Within PET-MAD-S 1.6 (machine-learned potential), Al4P3As in Amm2 (+1% biaxial strain in the (001) plane) is found to have an atomic volume of 21.3 Å3/atom.

Within PBEsol, Sr2RuNbO6 in C2/m (-1% uniaxial strain along [010]) is found to have a longest Nb–X distance (X = first-shell neighbor) of 1.978 angstrom and a mean ε_trans of 0.312 %.